DFT (LDA) run on Ti4ZnGeC2 [P-6m2], (11-20) surface, 7.6 Å film (remark: doubtful: it includes the strain energy of another functional's geometry) finished: surface energy γ = 2.51 J m-2
DFT-PBEsol run on C14 HfFe2 [P63/mmc], (10-10) surface, 8.4 Å film finished: surface energy γ = 2.76 J m-2
DFT-HSE06 run on PbCdSnTe3(100) surface [Imm2, orthorhombic], 8.8-Å-thick slab (remark: doubtful: it includes the strain energy of another functional's geometry) finished: surface energy γ = 0.23 J m-2
DFT (LDA) run on CuClI(100) surface [P-1, triclinic], 8.1-Å-thick slab (remark: doubtful: it includes the strain energy of another functional's geometry) finished: surface energy γ = 0.46 J m-2
DFT-PBEsol run on Mg6Ga5Al(001) surface [Immm, orthorhombic], 6.4-Å-thick slab finished: surface energy γ = 0.76 J m-2
DFT-HSE06 run on Ti2IrGe2(100) surface [P4/mnc, tetragonal], 6.4-Å-thick slab (remark: doubtful: it includes the strain energy of another functional's geometry) finished: surface energy γ = 1.59 J m-2
DFT-PBEsol run on Ti3Co2Cu(10-10) surface [P-3m1, trigonal], 14.5-Å-thick slab finished: surface energy γ = 2.32 J m-2
DFT (LDA) run on Be2SnSiP4 [I-4], (100) surface, 7.8 Å film (remark: doubtful: it includes the strain energy of another functional's geometry) finished: surface energy γ = 1.36 J m-2
DFT-r2SCAN run on AgZnGaSe3 [Cm], (010) surface, 6.0 Å film finished: surface energy γ = 0.36 J m-2
AM05 run on Pd5Au(100) surface [C2/m, monoclinic], 4.5-Å-thick slab (remark: doubtful: it includes the strain energy of another functional's geometry) finished: surface energy γ = 1.66 J m-2
DFT (LDA) run on Cr3Rh4(100) surface [I4/mmm, tetragonal], 5.3-Å-thick slab (remark: doubtful: it includes the strain energy of another functional's geometry) finished: surface energy γ = 3.04 J m-2
SevenNet-0 (machine-learned potential) run on AgCu5Zn4(101) surface [P4/mmm, tetragonal], 8.6-Å-thick slab finished: surface energy γ = 1.26 J m-2
DFT-PBEsol run on CsSrBiBr6(11-20) surface [P312, trigonal], 15.3-Å-thick slab finished: surface energy γ = 0.14 J m-2
PET-OMat-S (machine-learned potential) run on Hf4FeSi(101) surface [P4/mcc, tetragonal], 4.1-Å-thick slab finished: surface energy γ = 1.81 J m-2
DFT-HSE06 run on BaCu2Al [R-3m], (10-10) surface, 6.2 Å film (remark: doubtful: it includes the strain energy of another functional's geometry) finished: surface energy γ = 1.00 J m-2
SevenNet-0 (machine-learned potential) run on Ir2Co3Ag(11-20) surface [P3m1, trigonal], 8.0-Å-thick slab finished: surface energy γ = 2.01 J m-2
DFT-PBEsol run on Sc3Co2Pd [P4/mmm], (110) surface, 4.4 Å film finished: surface energy γ = 1.52 J m-2
DFT-PBEsol run on HfMn2P2(100) surface [I4/mmm, tetragonal], 7.6-Å-thick slab finished: surface energy γ = 2.66 J m-2
DFT-PBEsol run on MgPtPd4(100) surface [Cmmm, orthorhombic], 5.9-Å-thick slab finished: surface energy γ = 1.89 J m-2
DFT-HSE06 run on PbCdOCl2(010) surface [P2_1/c, monoclinic], 12.1-Å-thick slab finished: surface energy γ = 0.14 J m-2
DFT-HSE06 run on VAl12 [Im-3], (001) surface, 3.8 Å film (remark: doubtful: it includes the strain energy of another functional's geometry) finished: surface energy γ = 1.12 J m-2
r2SCAN+D3(BJ) run on Ba2HfSe4(100) surface [I4/mmm, tetragonal], 12.8-Å-thick slab finished: surface energy γ = 0.56 J m-2
DFT-r2SCAN run on Ba3Ge4(010) surface [Immm, orthorhombic], 7.5-Å-thick slab finished: surface energy γ = 0.82 J m-2
rev-vdW-DF2 run on Hf2VC3(110) surface [I4/mmm, tetragonal], 6.7-Å-thick slab (remark: doubtful: it includes the strain energy of another functional's geometry) finished: surface energy γ = 1.70 J m-2